crystal  case  functional  remark  result
regular Si-Si bond near the SiO₂/Si(001) interface  0.2 Å into the amorphous SiO2 from interface 2, total charge 0, reaction: Si-Si + HCl → Si-Cl + H-Si  r2SCAN+rVV10 + transition-state theory with a kT/h prefactor  one path at one site in one model; an end point may not be fully relaxed; more than one step, with one saddle converged; not checked against measurements  base-10 logarithm of the zero-point-corrected forward rate in s⁻¹ at 125 °C -19.0; base-10 logarithm of the zero-point-corrected forward rate in s⁻¹ at 400 °C -5.7
a Ga dangling bond (backed by three As) near the interface of HfO2 on GaAs(110)  1.0 Å into the GaAs from interface 2, the lower (110) face of GaAs against HfO2, total charge 0, reaction: Ga• + H2 → Ga-H + H  HSE06 + transition-state theory with a kT/h prefactor  one path at one site in one model; the released atom ends up bonded, not free; not checked against measurements  base-10 logarithm of the zero-point-corrected forward rate in s⁻¹ at 125 °C 6.8; base-10 logarithm of the zero-point-corrected forward rate in s⁻¹ at 400 °C 9.6; log10 of the reverse-reaction rate per second with zero-point vibrational energy correction, 125 °C 6.1; log10 of the reverse-reaction rate per second with zero-point vibrational energy correction, 400 °C 9.1
an O vacancy near the interface of amorphous HfO2 on amorphous In2O3  6.5 Å into the amorphous In2O3 from interface 2, total charge +1, reaction: H in the O vacancy → the vacancy + H on a nearby anion  r2SCAN + transition-state theory with a kT/h prefactor  one path at one site in one model; not checked against measurements  base-10 logarithm of the zero-point-corrected forward rate in s⁻¹ at 125 °C -0.5; base-10 logarithm of the zero-point-corrected forward rate in s⁻¹ at 400 °C 5.2; log10 of the reverse-reaction rate per second with zero-point vibrational energy correction, 125 °C -8.5; log10 of the reverse-reaction rate per second with zero-point vibrational energy correction, 400 °C 0.5
near-interface V_N in a pseudomorphic Al₀.₂₅Ga₀.₇₅N/GaN(0001) heterostructure  1.0 Å into the Al0.25Ga0.75N from interface 1, the Ga face, (0001), of GaN against Al0.25Ga0.75N, total charge +2, reaction: H in the N vacancy → the vacancy + H on a nearby anion  HSE06 + transition-state theory with a kT/h prefactor  one path at one site in one model; not checked against measurements  base-10 logarithm of the zero-point-corrected forward rate in s⁻¹ at 125 °C -17.4; base-10 logarithm of the zero-point-corrected forward rate in s⁻¹ at 400 °C -4.8
V_O near the Si₄O₅N₂/Si(001) interface  0.3 Å into the amorphous Si4O5N2 from interface 1, total charge +1, reaction: Si-H-Si → Si-Si + H on a nearby anion  HSE06 + transition-state theory with a kT/h prefactor  one path at one site in one model; an end point may not be fully relaxed; more than one step, with one saddle converged; the path dips below its start; not checked against measurements  base-10 logarithm of the zero-point-corrected forward rate in s⁻¹ at 125 °C -7.6; base-10 logarithm of the zero-point-corrected forward rate in s⁻¹ at 400 °C 1.0
dangling orbital on arsenic back-bonded to two Ga atoms close to where Al₂O₃ meets the As-terminated (001) face of GaAs  0.7 Å into the GaAs from interface 1, the upper As-terminated (001) face of GaAs against Al2O3, total charge 0, reaction: As• + H2 → As-H + H  r2SCAN+rVV10 + transition-state theory with a kT/h prefactor  one path at one site in one model; a route with other bond changes is lower; the released atom ends up bonded, not free; not checked against measurements  base-10 logarithm of the zero-point-corrected forward rate in s⁻¹ at 125 °C 8.5; base-10 logarithm of the zero-point-corrected forward rate in s⁻¹ at 400 °C 10.5
oxygen vacancy near the a-HfO₂/a-InGa₃Zn₂O₈ interface  2.0 Å into the amorphous HfO2 from interface 1, total charge +1, reaction: H in the O vacancy → the vacancy + H on a nearby anion  r2SCAN + transition-state theory with a kT/h prefactor  one path at one site in one model; may include a change elsewhere in the stack; not checked against measurements  base-10 logarithm of the zero-point-corrected forward rate in s⁻¹ at 125 °C -6.5; base-10 logarithm of the zero-point-corrected forward rate in s⁻¹ at 400 °C 1.7
germanium dangling bond with two Si back-bonds and one Ge back-bond near the SiO₂/Si₀.₅Ge₀.₅(001) interface, Si₀.₅Ge₀.₅ relaxed  0.9 Å into the Si0.5Ge0.5 from interface 1, total charge +1, reaction: Ge-H + H on an anion → bare Ge + H2  HSE06 + transition-state theory with a kT/h prefactor  one path at one site in one model; the reactants have a lower arrangement; this method missed its lab check  base-10 logarithm of the zero-point-corrected forward rate in s⁻¹ at 125 °C 6.4; base-10 logarithm of the zero-point-corrected forward rate in s⁻¹ at 400 °C 9.3